First-principles data

CrTe3 (P21/c) by r²SCAN+rVV10 -> exfoliation energy 19.9 meV/Å², exfoliation energy E_exf (dispersion term omitted) 4.81 meV/Å²
β-KBiSe₂ by r²SCAN+rVV10 -> modulus of rigidity 23 GPa, modulus of elasticity 57 GPa
Sc5Sb4Se (Immm) by r²SCAN+rVV10 -> Wulff shape elongation 1.01, Wulff shape flatness 1.004, weighted surface energy of the Wulff shape 0.69 J m⁻², formation energy E_f of 5 nm NPs -1.119 eV per atom, sphericity Ψ of the equilibrium particle shape 0.81
calcium manganese tantalum oxide Ca₂MnTaO₆ (P2₁/m) by HSE06 -> calculated Eg^dir 2.61 eV, density 5.82 g cm⁻³, E_compound − E_competing phases 17 meV per atom [expt.: CaMn0.5Ta0.5O3 (alloy, orthorhombic perovskite, Pnma): density = 5.811 g/cm³ (X-ray density)]
yttrium boride YB₁₂ (Fm3̄m), (110)-oriented surface by r²SCAN+rVV10 -> γ_surf 2.91 J m⁻²
magnesium zinc germanide MgZnGe (P4/nmm) by r²SCAN+rVV10 -> magnetic moment per atom 0.00 μB per atom
zirconium telluride Zr₂Te₃ (R3̄), (21̄1̄3)-oriented surface by r2SCAN -> r2SCAN-calculated energy of nondissociative adsorption of NH₃ -1.28 eV
InAl3Sb4 (P-43m) by r²SCAN+rVV10 -> E_form -0.22 eV per atom
intermetallic Co₄ZnGa₁₁ (P2/m), (111)-oriented surface by r2SCAN -> r2SCAN-calculated energy of nondissociative adsorption of H₂ -0.88 eV
intermetallic MnSn₂ (I4/mcm), (110)-oriented surface by RPBE -> RPBE adsorption energy of N -0.10 eV
tin telluride SnTe₅ (P2/m), (102)-oriented surface by r²SCAN+rVV10 (remark: perhaps lowered by a distortion) -> γ_surf 0.30 J m⁻²
Al2Se2S (Cc) by derived from HSE06, and from the study of self-trapping (r²SCAN, with the carrier's self-interaction removed), with any spin-orbit correction -> calculated bandgap with any SOC correction, minus the depth of the hole polaron level 2.99 eV
zirconium gallium carbide Zr₅Ga₂C₃ (R3̄m), (011̄2)-oriented surface by r²SCAN+rVV10 -> γ_surf 2.04 J m⁻²
Rb₂₄La₇ReSb₁₆O₄₈ (Cm) by r2SCAN -> atomic volume 21.2 A^3/atom
Rh2MnGa (Fm-3m) by r2SCAN -> root-mean-square band velocity at EF 4.77 10⁵ m/s, Drude plasma frequency for E ∥ a 3.60 eV, b-axis plasma frequency 3.60 eV, Drude plasma frequency for E ∥ c 3.60 eV
InGe6Se8 (R-3), (0001) surface by r²SCAN+rVV10 -> work function φ 5.52 eV
magnesium molybdenum boride MgMoB₄ (P6/mmm) by r²SCAN+rVV10 -> E_form -0.32 eV per atom
CaGeVO₄ (Pnma) by r²SCAN+U -> surface oxygen vacancy formation energy 4.78 eV
orthorhombic LiMgN, neutral point defect V_N, N-rich conditions by r2SCAN -> ΔEf 4.89 eV
tetragonal BaNi₂As₂ (I4/mmm) by r2SCAN -> magnetic moment per atom 0.00 μB per atom
zirconium gold antimonide Zr₂AuSb₃ (P4̄m2) by r²SCAN+rVV10 -> density 8.05 g cm⁻³, E_compound − E_competing phases 256 meV per atom, energy of cohesion 4.43 eV per atom, N(EF) 0.35 per eV per atom
tetradymite-type Hf₂PTe₂ by r²SCAN+D4 -> magnetic moment per atom 0.00 μB per atom
scandium niobium carbide ScNb₄C₄ (I4/m), (001)-oriented surface by r2SCAN -> work function φ 3.60 eV
NiIn₁₅Se₁₆S₈ (Cm) by r²SCAN+rVV10 -> atomic volume 32.2 A^3/atom
Tb₃NS₃ (Pnma), (100)-oriented surface by band alignment in G0W0 (on r²SCAN's bands) (remark: 4f levels left out) -> G₀W₀ ionisation potential (IP) 6.03 eV, depth of the G0W0 quasiparticle conduction band edge below the vacuum level 3.45 eV, G0W0 hole injection barrier from silicon at the most stable surface 0.09 eV, G₀W₀ limiting barrier height for carriers from silicon 0.09 eV, G₀W₀ quasiparticle conduction-band discontinuity at the lowest-energy face with respect to Si 1.17 eV
zirconium zinc oxide Zr₆ZnO (P1̄), (11̄2)-oriented surface by r2SCAN -> work function φ 3.59 eV
Sr(N3)2 (Fddd), (011) surface by r2SCAN -> ionization energy 6.49 eV
rubidium gold iodide Rb₄AuI₃ (Cmmm), neutral point defect V_I by r²SCAN+rVV10 -> vacancy-induced change in total magnetic moment 1 Bohr magnetons
beryllium oxide BeO (P4₂/mnm) by a search for surface states (r²SCAN) -> calculated intrusion of filled surface bands into the bulk gap 0.25 eV
intermetallic Ti₅Al₂Sn (I4/mmm) by r2SCAN -> compression modulus 115 GPa
intermetallic Mg₂IrSn (P6₃/mmc) by r2SCAN -> modulus of rigidity 49 GPa, modulus of elasticity 127 GPa
intermetallic Ni₅Zn (Cmmm), (111)-oriented surface by r2SCAN -> γ_surf 2.21 J m⁻²